Calculated properties

We ran DD-RSH-CAM with spin-orbit coupling on Ga6S7 in P3m1 and found that its calculated E_g is 2.27 eV.
When CsYHgTe3 in Cmcm is calculated with HSE, the calculated smallest direct gap is 1.74 eV.